Computed values

According to r2SCAN, YSc2Al2N5 (Cm) has a density of 4.600 g/cm³, a mean distance to the nearest neighbour of 2.097 Å, a lattice constant a of 10.39 Å, a lattice constant b of 3.133 Å, a lattice constant c of 7.715 Å and a β of the conventional cell of 119.5 °.
At the PET-MAD-S 1.6 (machine-learned potential) level, tetragonal YCuZnAl2 (#107) shows a lowest optical phonon at the zone centre (negative if imaginary) of 113.5 cm⁻¹.
According to HSE06, monoclinic Fe5Si (#12) has a calculated band gap of 0.00 eV.
According to HSE06, monoclinic Ba2N2I (#15) has a formation energy of -1.05 eV per atom.
According to rVV10, monoclinic ordered Ba0.5Sr0.5Ge2P2 (#10) (remark: doubtful: differences from other cells or methods may come from unequal k-meshes, smearings or other settings) has a highest zone-centre vibration of the computed cell of 294.5 cm⁻¹.
At the MACE-MPA-0 (machine-learned potential) level, rhombohedral lithium indium sulfide (#166) shows an elastic constant C44 of 26.41 GPa, a Poisson's ratio (Hill average) of 0.241, a longitudinal speed of sound in a polycrystal of 4.931 km/s, a transverse speed of sound in a polycrystal of 2.882 km/s and an elastic Debye temperature of 356.5 K.
At the PBEsol level, tetragonal ordered Mg0.75Hg0.25O (#123) shows an elastic constant C33 of 170.9 GPa, an elastic constant C44 of 61.04 GPa, a Poisson's ratio (Hill average) of 0.317, a longitudinal speed of sound in a polycrystal of 5.908 km/s, a transverse speed of sound in a polycrystal of 3.055 km/s and an elastic Debye temperature of 457.0 K.
At the r2SCAN level, Hf4NiCu (P4/mmm) shows a calculated band gap of 0.00 eV.
According to MACE-MPA-0 (machine-learned potential), rhombohedral Na2Li2SrP2 (#166) has a shear modulus (Hill average) of 29.84 GPa, a Young's modulus (Hill average) of 72.34 GPa, an elastic constant C11 of 93.82 GPa, an elastic constant C12 of 27.12 GPa, an elastic constant C13 of 18.49 GPa and an elastic constant C33 of 67.57 GPa.
According to rVV10+SOC, monoclinic SrAsH (#11) (-0.8% (010) biaxial strain) has an energy relative to the unstrained cell of 0.613 meV/atom and a mean in-plane stress, positive in tension of -0.555 GPa.
According to MACE-MPA-0 (machine-learned potential), monoclinic Rb2HgBr3Cl (#8) has a volume of 37.9 Å³ per atom.
At the Stillinger-Weber (force field) level, monoclinic ordered HgS0.25Se0.75 (#6) shows a shear modulus (Hill average) of 20.02 GPa, a Young's modulus (Hill average) of 53.60 GPa, a highest zone-centre vibration of the computed cell of 331.9 cm⁻¹, a Poisson's ratio (Hill average) of 0.339, a longitudinal speed of sound in a polycrystal of 3.177 km/s and a transverse speed of sound in a polycrystal of 1.569 km/s.
According to SevenNet-0 (machine-learned potential), TiSi5Mo2Ru4 (I4/mmm) has a transverse speed of sound in a polycrystal of 2.742 km/s and an elastic Debye temperature of 389.4 K.
According to r2SCAN, Ti3InAl2 (P4/mmm) has a resistivity times mean free path, ρλ (along c) of 40.67 10⁻¹⁶ Ω m².
At the r2SCAN level, tetragonal Zn5AgSi (#123) shows a density of 7.017 g/cm³, a mean distance to the nearest neighbour of 2.586 Å, a lattice constant a of 3.991 Å, a lattice constant c of 6.877 Å and a mean distance from the Zn site to its first shell of neighbours of 2.675 Å.
At the PBEsol level, monoclinic KAg2SbSe3S (#8) (remark: doubtful) shows a mean electronic relative permittivity of 9.793 and a long-wavelength refractive index (mean over directions) of 3.129.